Crystal  Symmetry  System  Method  Result
HfCoSi  Pnma, #62  Si_Hf^0 center, 24-atom cell  LDA  near-Fermi-level density of states (DOS, window half-width ≈ 0.4 eV) 0.679 states/eV per atom
TiSn2O6  P42/mnm  N substituting for O (site 2 of 2), 1 in 24  PBEsol  calculated HOMO-LUMO gap 0.753 eV
ZrInSeS  R3m, #160  -  PBEsol  near-Fermi-level density of states (DOS, window half-width ≈ 0.4 eV) 0.423 states/eV per atom
(100) Ruddlesden–Popper NaPrTiO4 surface  -  7.4 Å film  r²SCAN  largest on-site spin moment 1.891 μ_B